Computed values

MgAl2O4 spinel, vanadium dopant on an Al site by r²SCAN → Bader charge on V for defect charge state q = +2 2.41 e, Bader charge on V for defect charge state q = +1 2.22 e, Bader charge on V for defect charge state q = 0 1.91 e, Bader charge on V for defect charge state q = -1 1.44 e